Computed values

Formula  Space group  Case  Functional  Remark  Result  expt.
α-tungsten  -  +1.5% biaxial strain in the (110) plane, other dimensions held  PBE  -  density of states within about 0.2 eV of the Fermi level 0.458 states/eV per atom; mean Fermi velocity 7.759 10⁵ m/s; energy relative to the unstrained cell 13.61 meV/atom; mean in-plane stress, positive in tension 9.863 GPa  -
GaC6  P6/mmm  -  LDA  -  density of states within about 0.2 eV of the Fermi level 0.281 states/eV per atom  -
Ta2AsP  Imm2  -1% biaxial strain in the (001) plane  r2SCAN  -  density of states within about 0.2 eV of the Fermi level 0.121 states/eV per atom; energy relative to the unstrained cell 4.032 meV/atom; mean in-plane stress, positive in tension -3.882 GPa  -
CuVOTe  P4/nmm  +0.5% biaxial strain in the (001) plane  PBEsol  -  density of states within about 0.2 eV of the Fermi level 0.538 states/eV per atom; spin polarisation near the Fermi level 75.21 %; largest spin moment on one atom 2.009 μB; energy relative to the unstrained cell 0.446 meV/atom; mean in-plane stress, positive in tension 0.934 GPa  -
B1 hafnium mononitride  -  -  PBE+rVV10L  -  density of states within about 0.2 eV of the Fermi level 0.308 states/eV per atom; mean Fermi velocity 10.77 10⁵ m/s  -
TiW2CN2  Amm2  -  PBEsol  doubtful  density of states within about 0.2 eV of the Fermi level 0.066 states/eV per atom  -
Ti2Ru4AgAl3  P4mm  -  PBE  doubtful: the k-mesh, or the interpolation on it, may be too coarse  density of states within about 0.2 eV of the Fermi level 0.449 states/eV per atom  -
YAl2  Fd-3m  -  PBEsol  -  density of states within about 0.2 eV of the Fermi level 0.595 states/eV per atom; shear modulus (Hill average) 63.50 GPa; Young's modulus (Hill average) 151.5 GPa; elastic constant C11 179.1 GPa; elastic constant C12 33.74 GPa; elastic constant C44 58.03 GPa  C11 = 171 GPa
MnS2  Pnnm  +1.5% biaxial strain in the (001) plane  RPBE  doubtful  density of states within about 0.2 eV of the Fermi level 0.282 states/eV per atom  -
zirconium mononitride (ZrN)  P63/mmc  -3% uniaxial strain along [1-100]  PBEsol  -  density of states within about 0.2 eV of the Fermi level 0.284 states/eV per atom  -
body-centered cubic gold  -  -  PBEsol  doubtful  density of states within about 0.2 eV of the Fermi level 0.281 states/eV per atom  -
TaNbCN  P3m1  at 2.5 GPa  PBEsol  -  density of states within about 0.2 eV of the Fermi level 0.393 states/eV per atom; mean Fermi velocity 4.658 10⁵ m/s  -
TiSSe  -  two-dimensional structure  r2SCAN+rVV10  -  density of states within about 0.2 eV of the Fermi level 0.171 states/eV per atom  -
Mo  Im-3m  -  PBEsol  -  density of states within about 0.2 eV of the Fermi level 0.620 states/eV per atom; mean Fermi velocity 8.052 10⁵ m/s; shear modulus (Hill average) 124.7 GPa; Young's modulus (Hill average) 325.8 GPa; elastic constant C11 492.4 GPa; elastic constant C12 174.2 GPa  shear modulus = 123 GPa (treated as isotropic solid), Young's modulus = 317 GPa (bcc, 294 K), C11 = 450 GPa (bcc), C12 = 176 GPa (bcc, single crystal, 298 K)
SnGe6Si  Cm  +1.5% biaxial strain in the (001) plane  GFN1-xTB (tight binding)  -  density of states within about 0.2 eV of the Fermi level 0.066 states/eV per atom; energy relative to the unstrained cell 3.572 meV/atom; mean in-plane stress, positive in tension 1.492 GPa  -
MgTiSc2  Pmm2  at 8 GPa  rSCAN  -  density of states within about 0.2 eV of the Fermi level 1.316 states/eV per atom  -